{"formula": "α-calcium fluoride", "case": "Cu incorporated on the Ca sublattice", "xc": "HSE06 hybrid DFT", "remark": "this charge state isn't settled", "d_min(Cu–F), q = +3 [Å]": 1.85, "off-centre displacement of the Cu atom at charge +3 [Å]": 0.46, "d_min(Cu–F), q = +1 [Å]": 1.93, "off-centre displacement of the Cu atom at charge +1 [Å]": 0.01, "d_min(Cu–F), q = 0 [Å]": 2.01, "off-centre displacement of the Cu atom at charge 0 [Å]": 0.01}